Simulation summary

formula, case, method, remark, "Zr 3d core-level shift relative to the free ZrF4 molecule (solid BE from EF, molecular BE from E_vac) [eV]"
TiN(001)/a-ZrO2/TiN(001) stack with 5.2 extra O atoms per nm², Zr atom (bonded to 7 O at 2.02 to 2.43 Å; 3.3 Å into the amorphous ZrO2 from the electrode's outer plane) in a stack, PBEsol ΔSCF on r2SCAN geometries, "atoms' shifts narrowly missed their lab check; one small model of the interface; a final state screened by an electron from the metal, up to 1 eV under the poorly screened one; the oxide's binding energies are probably too high", -8.98